(101)-oriented alpha-cristobalite SiO₂ with 4.9 Q3 Si-OH surface sites per nm², band of the Hf-Cl stretch of Cl bonded to Hf (2 modes per cell) at the reacting site after the step O-HfCl3* + MeNH2 → O-HfCl2(NHMe)* + HCl (earlier: HfCl4 binds at O-H and loses Cl as HCl), simulation cell of 1.6 nm² by rev-vdW-DF2 (remark: the product may have lower forms) => mean internuclear distance r of the bonds taking part in the stretch 2.371 Å